crystal	case	functional	remark	E(product) − E(empty glass) − E(free molecule) [eV]
SrTiO3 glass	reaction Sr-O + NH3 → Sr-NH2 + H-O of one molecule with one Sr-O bond, at one 2.79 Å bond picked as typical, with the attacked Sr bonded to 8 O, and the leaving O to 3 Ti and 2 Sr at angles of 75°, 83°, 88° and 161° to the bond	PBE0-D3(BJ) on r2SCAN+rVV10 geometries	the same calculation in r2SCAN+rVV10 missed its lab check on reaction energies; a learned potential made the glass; other bonds change too; the search is unsure in glasses with a metal; the attacked bond doesn't fully break	1.13